Formula & Symmetry & System & Method & Result \\
\hline
BaLaF5 & C2/c & Y substituting for Ba, 1 in 6 & r2SCAN & a-axis length 4.459 Å; unit cell dimension b 16.59 Å; cell length c 6.083 Å; ⟨d⟩ from the doped site to its 8 NNs 2.364 Å; relative change in volume per atom -2.799 % \\
In₂CrAlO₆ & R3, rhombohedral & point defect Hg_Al, 1 of 4 replaced & r2SCAN & a-axis length 5.269 Å; cell length c 13.76 Å; ⟨d⟩ from the doped site to its 6 NNs 2.269 Å; relative change in volume per atom 4.248 % \\